With DD-RSH-CAM with spin-orbit coupling, we obtain for GaAs a calculated DD-RSH-CAM minimum direct gap minus fundamental gap of 0.00 eV.

Calculations on MgCd2Se2S [Cmc21] with DD-RSH-CAM with spin-orbit coupling yield a calculated DD-RSH-CAM minimum direct gap minus fundamental gap of 0.00 eV.

With DD-RSH-CAM with spin-orbit coupling, we obtain for BiBeSiBO6 [Pca21] a calculated DD-RSH-CAM minimum direct gap minus fundamental gap of 0.00 eV.

Calculations on Li2Ba2AgAsTe2 [P63/mmc] with DD-RSH-CAM with spin-orbit coupling yield a calculated DD-RSH-CAM minimum direct gap minus fundamental gap of 0.05 eV.

With DD-RSH-CAM with spin-orbit coupling, we obtain for Al7Te10 [R32] a calculated DD-RSH-CAM minimum direct gap minus fundamental gap of 0.04 eV.

Calculations on Bi3O4I [P4/mmm] with DD-RSH-CAM with spin-orbit coupling yield a calculated DD-RSH-CAM minimum direct gap minus fundamental gap of 0.30 eV.

Calculations on Rb2SnSi3O9 [P63/m] with DD-RSH-CAM with spin-orbit coupling yield a calculated DD-RSH-CAM minimum direct gap minus fundamental gap of 0.37 eV.

Calculations on Ba3MgCdAs2Se2 [R3m] with DD-RSH-CAM with spin-orbit coupling yield a calculated DD-RSH-CAM minimum direct gap minus fundamental gap of 0.06 eV.

With DD-RSH-CAM with spin-orbit coupling, we obtain for Na2ScSbSe4 [R-3m] a calculated DD-RSH-CAM minimum direct gap minus fundamental gap of 0.35 eV.

Calculations on AlP [Fd-3] with DD-RSH-CAM yield a calculated DD-RSH-CAM minimum direct gap minus fundamental gap of 0.10 eV.

With DD-RSH-CAM with spin-orbit coupling, we obtain for InGa2AlO6 [C2/c] a calculated DD-RSH-CAM minimum direct gap minus fundamental gap of 0.04 eV.

With DD-RSH-CAM with spin-orbit coupling, we obtain for Na2LiAgO2 [Ibam] a calculated DD-RSH-CAM minimum direct gap minus fundamental gap of 0.15 eV.

Calculations on LuCuSe2 [P3m1] with DD-RSH-CAM with spin-orbit coupling yield a calculated DD-RSH-CAM minimum direct gap minus fundamental gap of 0.49 eV.

Calculations on Hf3CO4 [Pnma] with DD-RSH-CAM with spin-orbit coupling yield a calculated DD-RSH-CAM minimum direct gap minus fundamental gap of 0.00 eV.

Calculations on LaBiGa2O6 [Cmc21] with DD-RSH-CAM with spin-orbit coupling yield a calculated DD-RSH-CAM minimum direct gap minus fundamental gap of 0.13 eV.

With DD-RSH-CAM with spin-orbit coupling, we obtain for Ag3PSe4 [Pmn21] a calculated DD-RSH-CAM minimum direct gap minus fundamental gap of 0.11 eV.

Calculations on 2H-MoTe2 [P63/mmc] with DD-RSH-CAM with spin-orbit coupling yield a calculated DD-RSH-CAM minimum direct gap minus fundamental gap of 0.15 eV.

Calculations on CaIn2O4 [Fd-3m] with DD-RSH-CAM with spin-orbit coupling yield a calculated DD-RSH-CAM minimum direct gap minus fundamental gap of 0.00 eV.

With DD-RSH-CAM with spin-orbit coupling, we obtain for Cd4BeTe5 [I-4] a calculated DD-RSH-CAM minimum direct gap minus fundamental gap of 0.00 eV.

With DD-RSH-CAM with spin-orbit coupling, we obtain for LiY2AgTe4 [P-4] a calculated DD-RSH-CAM minimum direct gap minus fundamental gap of 0.00 eV.

Calculations on Mg21Ti6O26 [Fm-3m] with DD-RSH-CAM yield a calculated DD-RSH-CAM minimum direct gap minus fundamental gap of 0.00 eV.

Calculations on Sr3SnSe3S [R3m] with DD-RSH-CAM with spin-orbit coupling yield a calculated DD-RSH-CAM minimum direct gap minus fundamental gap of 0.00 eV.

Calculations on K2AlF5 [P4/mmm] with DD-RSH-CAM yield a calculated DD-RSH-CAM minimum direct gap minus fundamental gap of 0.03 eV.

Calculations on CsKAgSeCl [Cmc21] with DD-RSH-CAM with spin-orbit coupling yield a calculated DD-RSH-CAM minimum direct gap minus fundamental gap of 0.00 eV.